| Crystal | Space group | Method | Lowest optical phonon at the zone centre (negative if imaginary) [cm⁻¹] | Mean lattice thermal conductivity at 300 K [W/(m K)] | Mean lattice thermal conductivity at 300 K with a single isotope of each element [W/(m K)] |
|---|---|---|---|---|---|
| Sn2PbSiO8 | Cmmm | PET-MAD-S 1.6+D3(BJ) (machine-learned potential) | 103.0 | 14.81 | 15.05 |